{"compound": "alpha-quartz GeO2", "space_group": "P3121", "system": "Ni on the Ge site, 16.7% Ni", "method": "DFT (r2SCAN)", "total spin magnetic moment of the cell [μB]": 4, "largest atomic spin magnetic moment [μB]": 2.088}
{"compound": "ordered Cs0.5Rb0.5MgSb", "space_group": "P4mm", "system": "neutral Mg-site vacancy, 24-atom cell", "method": "DFT-PBEsol", "remark": "doubtful: the moment doesn't fit the electron count, so bands are partly filled on this k-mesh", "total spin magnetic moment of the cell [μB]": 1.489, "largest atomic spin magnetic moment [μB]": 0.187}
{"compound": "CeAgPb intermetallic", "space_group": "P63mc", "system": "Sb on the Pb site, 1 in 12", "method": "DFT (r2SCAN)", "total spin magnetic moment of the cell [μB]": 13.26, "largest atomic spin magnetic moment [μB]": 1.069}
{"compound": "stannite Cu2ZnSnS4", "system": "Re on the Sn site, 1 in 5", "method": "DFT (LDA)", "total spin magnetic moment of the cell [μB]": 1.03, "largest atomic spin magnetic moment [μB]": 0.555}
{"compound": "In3Ga3STe5", "system": "neutral Ga-site vacancy (next to 1 In and 3 Te) in a sheet, 60-atom cell", "method": "DFT (r2SCAN)", "total spin magnetic moment of the cell [μB]": 1, "largest atomic spin magnetic moment [μB]": 0.255}
{"compound": "C40 WSi2", "system": "vanadium on the Si site, 1 in 18", "method": "DFT (r2SCAN)", "total spin magnetic moment of the cell [μB]": 1.099, "largest atomic spin magnetic moment [μB]": 1.309}
{"compound": "Cu3PS4", "space_group": "Pmn21", "system": "Mn substituting for Cu (site 1 of 2), 1 in 12", "method": "DFT (r2SCAN)", "total spin magnetic moment of the cell [μB]": 4, "largest atomic spin magnetic moment [μB]": 3.885}
{"compound": "yttrium indium selenide (YInSe3)", "space_group": "P3m1", "system": "neutral In-site vacancy, 35-atom cell", "method": "r2SCAN+D3(BJ)", "remark": "doubtful", "total spin magnetic moment of the cell [μB]": 0.250, "largest atomic spin magnetic moment [μB]": 0.085}
{"compound": "Te4O9", "space_group": "R-3", "system": "Al on the Te site (6-fold site), 1 in 8", "method": "r2SCAN+rVV10", "total spin magnetic moment of the cell [μB]": 0.999, "largest atomic spin magnetic moment [μB]": 0.203}
{"compound": "PbCd5S3Se3", "space_group": "Cm", "system": "neutral Li interstitial, 36-atom cell", "method": "r2SCAN+rVV10", "remark": "doubtful: the moment doesn't fit the electron count, so bands are partly filled on this k-mesh", "total spin magnetic moment of the cell [μB]": 0.750, "largest atomic spin magnetic moment [μB]": 0.116}
{"compound": "ordered In0.125Ga0.875Te0.25Se0.75", "space_group": "P1", "system": "neutral Ga-site vacancy (site 1 of 7), 32-atom cell", "method": "HSE06+D3(BJ)", "remark": "doubtful", "total spin magnetic moment of the cell [μB]": 0.500, "largest atomic spin magnetic moment [μB]": 0.065}
{"compound": "BaTi2HfO6", "space_group": "Pmn21", "system": "Y substituting for Ba, 1 in 4", "method": "r2SCAN+D3(BJ)-ATM", "total spin magnetic moment of the cell [μB]": 9, "largest atomic spin magnetic moment [μB]": 0.815}
{"compound": "Be2H4BNO3F2", "space_group": "R3", "system": "Si on the B site, 1 in 4", "method": "r2SCAN-L", "total spin magnetic moment of the cell [μB]": 1, "largest atomic spin magnetic moment [μB]": 0.290}
{"compound": "MnCr2GeS6", "space_group": "R3", "system": "neutral interstitial H, 30-atom cell", "method": "DFT (r2SCAN)", "total spin magnetic moment of the cell [μB]": 32, "largest atomic spin magnetic moment [μB]": 4.318}
{"compound": "Ba2Ag2AsSb", "space_group": "P-6m2", "system": "neutral As vacancy, 24-atom cell", "method": "DFT (r2SCAN)", "remark": "doubtful: the moment doesn't fit the electron count, so bands are partly filled on this k-mesh", "total spin magnetic moment of the cell [μB]": 0.556, "largest atomic spin magnetic moment [μB]": 0.023}
{"compound": "CuSiO3", "space_group": "Pmma", "system": "Nb on the Si site, 1 in 8", "method": "optB86b-vdW+U", "remark": "not the ground state", "total spin magnetic moment of the cell [μB]": 7, "largest atomic spin magnetic moment [μB]": 0.742}
{"compound": "ordered InP0.5As0.25Sb0.25", "space_group": "Pmm2", "system": "Ge on the P site (site 3 of 3), 1 in 8", "method": "DFT (r2SCAN)", "remark": "doubtful", "total spin magnetic moment of the cell [μB]": 0.490, "largest atomic spin magnetic moment [μB]": 0.090}
{"compound": "Sr3CaFe4O12", "space_group": "P4/mmm", "system": "neutral O vacancy (site 2 of 3), 40-atom cell", "method": "DFT (r2SCAN)", "remark": "doubtful", "total spin magnetic moment of the cell [μB]": 31.97}
{"compound": "double perovskite Sr2AlTaO6", "space_group": "Fm-3m", "system": "Zn substituting for Al, 1 in 4", "method": "RS-DDH", "remark": "doubtful", "total spin magnetic moment of the cell [μB]": 1}
{"compound": "potassium strontium tin bromide (K2SrSnBr6)", "space_group": "R3", "system": "Ga on the Sn site, 1 in 4", "method": "r2SCAN+rVV10", "total spin magnetic moment of the cell [μB]": 1, "largest atomic spin magnetic moment [μB]": 0.389}
{"compound": "lead zirconium oxide (PbZr3O7)", "space_group": "P21/m", "system": "P on the O site (site 6 of 7), 1 in 28", "method": "BLYP", "total spin magnetic moment of the cell [μB]": 1.003, "largest atomic spin magnetic moment [μB]": 0.289}
{"compound": "chromium vanadium telluride (Cr4VTe8)", "space_group": "P-3m1", "system": "As on the Te site (4-fold site), 1 in 16", "method": "HSE12s", "total spin magnetic moment of the cell [μB]": 26.42, "largest atomic spin magnetic moment [μB]": 3.497}
{"compound": "chromium gallium hafnium selenide (Cr3GaHfSe8)", "space_group": "R3m", "system": "neutral interstitial H, 26-atom cell", "method": "DFT (r2SCAN)", "remark": "doubtful: the moment doesn't fit the electron count, so bands are partly filled on this k-mesh", "total spin magnetic moment of the cell [μB]": 18.46, "largest atomic spin magnetic moment [μB]": 3.131}
{"compound": "tantalum niobium vanadium nitride (Ta3Nb2V2N7)", "space_group": "P3m1", "system": "Bi on the Ta site (site 3 of 3), 16.7% Bi", "method": "SOGGA", "remark": "doubtful", "total spin magnetic moment of the cell [μB]": 0.161, "largest atomic spin magnetic moment [μB]": 0.036}
{"compound": "fergusonite LaNbO4", "space_group": "C2/c", "system": "Al substituting for Nb, 1 in 4", "method": "r2SCAN+D3(BJ)", "total spin magnetic moment of the cell [μB]": 2, "largest atomic spin magnetic moment [μB]": 0.645}
{"compound": "ordered Sc0.25In0.375Ga0.375N", "space_group": "P3m1", "system": "neutral In-site vacancy (site 1 of 3), 48-atom cell", "method": "DFT (r2SCAN)", "total spin magnetic moment of the cell [μB]": 3, "largest atomic spin magnetic moment [μB]": 0.665}
{"compound": "In4Ga2PAs5", "space_group": "C2", "system": "Ti substituting for In (next to 3 As and 1 P), 1 in 12", "method": "PBEsol+SOC", "remark": "doubtful: the moment doesn't fit the electron count, so bands are partly filled on this k-mesh", "total spin magnetic moment of the cell [μB]": 0.833, "largest atomic spin magnetic moment [μB]": 0.643, "max. abs. orbital moment on a single atom [μB]": 0.010}
{"compound": "sodium silver zirconium selenide (NaAg3ZrSe4)", "space_group": "P-43m", "system": "neutral Se-on-Ag antisite, 36-atom cell", "method": "BEEF-vdW", "total spin magnetic moment of the cell [μB]": 0.999, "largest atomic spin magnetic moment [μB]": 0.215}
{"compound": "FrAsSe3", "space_group": "P21", "system": "neutral Se-on-As antisite, 30-atom cell", "method": "HLE17", "total spin magnetic moment of the cell [μB]": 1.002, "largest atomic spin magnetic moment [μB]": 0.246}
{"compound": "monoclinic LaTaO4", "system": "K on the La site, 1 in 4", "method": "DFT (LDA)", "remark": "doubtful: the run may have ended in a false, metastable or unconverged electronic or spin state", "total spin magnetic moment of the cell [μB]": 0.000, "largest atomic spin magnetic moment [μB]": 0.000}
{"compound": "α-TcCl3", "system": "Te on the Cl site (site 2 of 3), 1 in 18", "method": "r2SCAN+rVV10", "total spin magnetic moment of the cell [μB]": 1, "largest atomic spin magnetic moment [μB]": 1.033}
{"compound": "tungstenite (WS2)", "space_group": "P63/mmc", "system": "La on the W site, 1 in 8", "method": "rVV10", "remark": "doubtful: the moment doesn't fit the electron count, so bands are partly filled on this k-mesh", "total spin magnetic moment of the cell [μB]": 2.06, "largest atomic spin magnetic moment [μB]": 0.287}